Calculated properties

Q: What does DFT (PBEsol) give for Fe2Co3Ge (space group C2/m)?
A: The mean distance from the Ge site to its 14 nearest neighbours is 2.601 Å.